According to AM05, Cd4SSe2Te (space group I-42m, no. 121) has a lowest Γ-point phonon frequency excluding acoustic modes (imaginary reported as negative) of 36.14 cm^-1.